First-principles data

clean Ru(0001) surface, surface Ru atom (bonded to 9 Ru, and to C of the adsorbate; level with the adsorbate-free surface's top heavy atom; one of 3 alike) beside intact adsorbed benzene, coverage 0.99 × 10¹⁴ cm⁻²; RPBE ΔSCF on r2SCAN+rVV10 geometries (remark: its lab check passed, but had no case like this); core-level Ru 3d5/2 binding energy (from the Fermi level, calibrated to one measured line) 279.75 eV; core-level Ru 3d5/2 binding-energy shift (relative to the substrate's own line) -0.24 eV
clean (110)-oriented RuAl surface, surface Ru atom (bonded to 6 Al and 4 Ru, and to Cl and In of the adsorbate; 0.1 Å above the adsorbate-free surface's top heavy atom) beside reacted InCl3 (split into ClIn (on Ru) and 2 × Cl (on Al and Ru)), coverage 1.00 × 10¹⁴ cm⁻²; RPBE ΔSCF on r2SCAN+rVV10 geometries (remark: its lab check passed, but had no case like this; its calibration, in a metal, may not carry over; other products may be lower); core-level Ru 3d5/2 binding energy (from the Fermi level, calibrated to one measured line) 278.83 eV
bare C54-phase TiSi₂(001), Ru atom (bonded to 4 O, and to Si of the surface) of intact adsorbed RuO4, coverage 0.64 × 10¹⁴ cm⁻²; r2SCAN ΔSCF on r2SCAN+rVV10 geometries (remark: its lab check passed, but had no case like this; the thin slab distorts; the surface is metastable, as it has a lower form; partly dissociated, with a bond stretched by over 18%; its calibration, in a metal, may not carry over; at best metastable, as a reacted form is lower; a bond of the surface opens; less sure for a transition metal in a compound); core-level Ru 3d5/2 binding energy (from the Fermi level, calibrated to one measured line) 279.80 eV
β-Si3N4(0001) with 6.0 NH2 and 6.0 NH per nm², Ru atom (in C8H8O2Ru; bonded to 6 C, and to N of the surface) of the adsorbed product of the step Ru(chd)(CO)3 → Ru(chd)(CO)2* + CO (chd = 1,3-cyclohexadiene), coverage 0.67 per nm²; PBEsol ΔSCF on r2SCAN+rVV10 geometries (remark: its lab check passed, but had no case like this; its calibration, in a metal, may not carry over; the product may have lower forms; less sure for a transition metal in a compound); core-level Ru 3d5/2 binding energy (from the vacuum level of the adsorbate-free surface, calibrated to one measured line) 284.81 eV
hydroxylated m-HfO₂(1̄11) with terminal and bridging OH coverages of 2.3 and 2.3 nm⁻², Ru atom (in C5H5Ru; bonded to 5 C, and to 3 O and Hf of the surface) of the adsorbed product of the step O-H* + RuCp2 → O-Ru(C5H5)* + CpH, coverage 0.76 × 10¹⁴ cm⁻²; PBEsol ΔSCF on r2SCAN+rVV10 geometries (remark: its lab check passed, but had no case like this; its calibration, in a metal, may not carry over; the product may have lower forms; less sure for a transition metal in a compound); core-level Ru 3d5/2 binding energy (from the vacuum level of the adsorbate-free surface, calibrated to one measured line) 285.78 eV
Mo(110) with half a monolayer of O adsorbed at three-fold hollows in a (2×1) pattern, Ru atom (bonded to 7 C) of intact adsorbed tricarbonyl(2,3-dimethylbutadiene)ruthenium, coverage 0.89 × 10¹⁴ cm⁻²; RPBE ΔSCF on r2SCAN+rVV10 geometries (remark: its lab check passed, but had no case like this; its calibration, in a metal, may not carry over; at best metastable, as a reacted form is lower; less sure for a transition metal in a compound); core-level Ru 3d5/2 binding energy (from the Fermi level, calibrated to one measured line) 280.63 eV